Al5C3N in P63mc, #186, -0.5% uniaxial strain along [11-20]
functional: vdW-DF3-opt2
E(ε) − E(0): 0.271 meV/atom
uniaxial stress (+ tensile, − compressive): -1.432 GPa

Nb3CrC4 in Pm-3m
functional: PET-OMat-S (machine-learned potential)
lowest zone-center optical phonon frequency (negative if imaginary): 110.7 1/cm